{"formula": "adsorption structure of N2O on bare, non-hydroxylated m-HfO2(001)", "case": "0.95 intact molecules per nm²", "xc": "r2SCAN+rVV10", "remark": "the surface is metastable, as it has a lower form", "adsorbate net charge from Bader analysis [e]": -0.65, "adsorption-induced vacuum level shift [eV]": 0.24}